With r2SCAN, we obtain for tin at the Σ5 (001) twist grain boundary in body-centered cubic molybdenum (substitutional at a Mo site 0.4 Å from the GB plane, one solute per 0.99 nm²) (remark: this method missed its lab check) a solute binding energy relative to a substitutional site in bulk Mo, negative if bound of -0.54 eV.